Calculated properties

According to r2SCAN, Mg2 O4 Sn1 (Pbam) has a r.m.s. amplitude of vibration of oxygen parallel to the a axis at 298 K of 0.072 Å, an rms displacement u_rms of O along [010] at T = 298 K of 0.072 Å and an O c-axis RMS displacement at 298 K of 0.069 Å.
At the r2SCAN level, Ba3 O8 P2 (R-3m) (for T = 300 K) shows a 3rd-order/2nd-order force ratio in percent for thermal displacements with classical statistics of 15, a four-phonon share of heat-carrying phonon scattering in per cent of 16 and a coherences' conductivity κ_C as a percentage of total lattice thermal conductivity of 11.